With DD-RSH-CAM, we obtain for phosphorus at the oxygen position (P(O)) in β-Ga₂O₃ [C2/m] (at the 4i position with 3 Ga nearest neighbours at 1.87 Å on average) a distance from the P atom to its nearest neighbour, O (charge +5) of 1.57 Å, a displacement of the P atom from the lattice site (charge +5) of 1.38 Å, a distance from the P atom to its nearest neighbour, O (charge +1) of 1.70 Å, a displacement of the P atom from the lattice site (charge +1) of 0.59 Å, a distance from the P atom to its nearest neighbour, Ga (charge -1) of 2.17 Å and a displacement of the P atom from the lattice site (charge -1) of 0.53 Å. Calculations on phosphorus at the oxygen position (P(O)) in low quartz (SiO₂) with DD-RSH-CAM (remark: this charge state isn't settled) yield a distance from the P atom to its nearest neighbour, O (charge +1) of 1.81 Å, a displacement of the P atom from the lattice site (charge +1) of 1.16 Å, a distance from the P atom to its nearest neighbour, Si (charge 0) of 2.16 Å, a displacement of the P atom from the lattice site (charge 0) of 0.77 Å, a distance from the P atom to its nearest neighbour, Si (charge -1) of 2.09 Å and a displacement of the P atom from the lattice site (charge -1) of 0.80 Å.